DFT results

Calculations on an O atom (bonded to 2 In and 1 Ga at 1.92 to 2.14 Å) in amorphous In-Ga-Zn-O (In:Ga:Zn = 4:2:3) (defect-free, quenched sample 2) with HSE06 on r2SCAN geometries (remark: such values missed their lab check; a learned potential made the glass) yield a nuclear quadrupole coupling constant C_Q of ¹⁷O of 6.72 MHz.